{"compound": "InGaZnO4 with an amorphous structure", "system": "In atom (bonded to 5 O; to 6 O without the defect; 2.66 Å from the defect) at an O vacancy holding one H (charge -1; as H on metal; the missing O was bonded to 3 In and 1 Ga; nearest metals Ga at 2.0 Å, Ga at 2.2 Å, In at 2.3 Å, In at 2.3 Å and In at 2.9 Å)", "method": "LAK on r2SCAN geometries", "remark": "such values missed their lab check, which had only other elements; a learned potential made the glass; metals trap two of the electrons, and in HSE06 such forms are almost never as stable as charge +1; includes a lasting rearrangement of the glass", "¹¹⁵In NQCC (C_Q) [MHz]": 246}